Calculated properties

Q: What does HSE06 give for the zirconium-lanthanum pair (Zr_Hf–La_Hf) in monoclinic HfO2 (P2_1/c, monoclinic) (charge +1, spin 1, about C1 symmetry, nucleus: Hf with 7 O at 2.02 to 2.45 Å, 5.06 Å from the atom with the most spin) (remark: the isotropic part lacks core polarization)?
A: The principal ¹⁷⁷Hf hyperfine value (smallest in size) is -10.7 MHz, the principal ¹⁷⁷Hf hyperfine value (middle in size) is -11.3 MHz and the principal ¹⁷⁷Hf hyperfine value (largest in size) is -12.5 MHz.

Task: estimate the HSE06 result for La on Zr's site next to Y on Hf's site in HfZrO4 (Pc) (polar orthorhombic phase, Hf and Zr in alternate (001) planes, charge -1, spin 1/2, about C1 symmetry, nucleus: Hf with 7 O at 2.02 to 2.27 Å, 4.01 Å from the atom with the most spin) (remark: this charge is never the stable one; the isotropic part lacks core polarization).
Answer: principal ¹⁷⁷Hf hyperfine value (smallest in size) 7.72 MHz, principal ¹⁷⁷Hf hyperfine value (middle in size) 7.93 MHz and principal ¹⁷⁷Hf hyperfine value (largest in size) 22.3 MHz

Task: estimate the HSE06 result for tin replacing hafnium in zircon-type HfSiO4 (charge -1, spin 1/2, about D2d symmetry, nucleus: Hf with 8 O at 2.08 to 2.27 Å, 6.59 Å from the atom with the most spin, mean of 4 alike) (remark: this charge is never the stable one; the isotropic part lacks core polarization).
Answer: principal ¹⁷⁷Hf hyperfine value (smallest in size) 2.70 MHz, principal ¹⁷⁷Hf hyperfine value (middle in size) 2.77 MHz and principal ¹⁷⁷Hf hyperfine value (largest in size) 3.22 MHz